HSE06 run on Pb2SiS4 (space group P21/c) finished: calculated energy gap = 2.97 eV
r2SCAN run on Ir1 Lu1 Mg2 (space group #63) finished: calculated energy gap = 0.00 eV
HSE06+D3 run on K2GeSe3 (space group P-1) finished: calculated energy gap = 2.70 eV
an optimally tuned hybrid with spin-orbit coupling run on orthorhombic Al₂Mo₃O₁₂ finished: calculated energy gap = 6.46 eV
an optimally tuned hybrid with spin-orbit coupling run on Ag1 Al1 Cd2 Se4 (space group #121) finished: calculated energy gap = 2.35 eV
r²SCAN+rVV10 run on Al1 Ge2 La2 (space group #15) finished: calculated energy gap = 0.00 eV
HSE06 run on Nb2 O8 Ti1 Zn1 (space group #15) finished: calculated energy gap = 4.50 eV
HSE06 run on B3 Ba4 Dy1 O10 (space group #8) (remark: 4f levels left out) finished: calculated energy gap = 5.44 eV